amorphous HfO2 between TiN(111) electrodes with 5.2 more O per nm², O atom (bonded to 2 Hf at 2.06 to 2.33 Å and 3 Ti at 2.22 to 2.36 Å; 1.4 Å outside the electrode's outer plane) in a stack / LAK ΔSCF on r²SCAN geometries (remark: atoms' shifts narrowly missed their lab check; one small model of the interface; the stack has a lower, rebuilt form; the shift's zero is unsure by a few tenths of an eV) / ΔEB(O 1s) relative to the a-HfO2 average taken 3–5.5 Å from the metal electrode 0.14 eV
SiO2 on 4H-SiC(1-100), O atom (bonded to 2 Si at 1.65 Å with an angle of 116°; bonded to the added Si; 1.6 Å into the amorphous SiO2 from the interface) at Si on C's site (charge 0; 0.2 Å into the amorphous SiO2 from the interface) in a stack / HSE06 ΔSCF (remark: atoms' shifts narrowly missed their lab check; one small model of the interface) / O 1s binding energy shift relative to the average inside the defect-free amorphous SiO2 -0.87 eV
monoclinic Ga2O3, Li–H defect pair (Li_{Ga}–H_{i}), charge -1, on the Ga site with 4 O at 1.84 to 1.87 Å, atom: O with 2 Ga at 1.78 to 1.84 Å and 1 Li at 1.82 Å, 1.8 Å from the defect / HSE06 ΔSCF on r²SCAN geometries (remark: such values missed their lab check) / O 1s core-level shift relative to the same site in the perfect crystal -1.72 eV / O 1s binding energy minus its site-averaged value in the defect-free lattice -1.59 eV
amorphous In-Zn oxide (In:Zn = 5:1), O atom (of a hydroxyl; neighbours In at 2.17 Å (which has 5 O), In at 2.25 Å (6 O), In at 2.28 Å (6 O); H at 0.995 Å; 0.99 Å from the defect) at interstitial H (charge -1; as a hydroxyl; nearest metals In at 2.6 Å, In at 2.6 Å, In at 2.7 Å, Zn at 2.9 Å and In at 2.9 Å) / LAK ΔSCF on r²SCAN geometries (remark: a learned potential made the glass; it may ionize in a larger cell; metals trap two of the electrons, and in HSE06 such forms are almost never as stable as charge +1; includes a lasting rearrangement of the glass; without the cell's charged background, about 0.2 eV higher per unit of positive charge) / O 1s core-level shift (CLS) from the mean O binding energy in the pristine film 1.76 eV